Calculated properties

MnSb2F12 (space group P-1, No. 2) by r2SCAN+rVV10 -> magnetic moment 0.3 μB/atom
Cu4SeSO10 (space group Cm, No. 8) by MACE-MPA-0 (machine-learned potential) -> bulk elastic modulus 62 GPa
ordered Ge1.5Si1.5N4 (space group P-6, No. 174), H(i)[0], 28-atom cell, μi = μi(pure element) by RPBE (remark: doubtful: it includes the strain energy of another functional's geometry) -> E_f 3.1 eV
MoW3S4Se4, sheet by DFT-PBEsol (remark: doubtful) -> E_vac − E_VBM 5.8 eV
HfC (space group I4/mmm, No. 139), S(C), doped at 1 in 16, biaxially strained by +0.5% in the (001) plane by DFT (LDA) -> density of states within about 0.4 eV of the Fermi energy 0.174 states/eV per atom
Ti2Ta2NbVSi12 (space group C2) by DFT-PBEsol -> V/N 14 Å^3/atom
CrFeAs(001) slab (space group P4/nmm, No. 129), 11.7 Å thin film by SevenNet-0 (machine-learned potential) -> surface energy per unit area 0.9 J/m²
ZrSi, (010)-oriented film, film thickness ~10 Å by DFT-PBE -> cell parameter a 5.322 angstrom, lattice parameter b 7.018 angstrom, mean distance to the closest neighbouring atom 2.566 angstrom, thickness excluding van der Waals radii 7.714 angstrom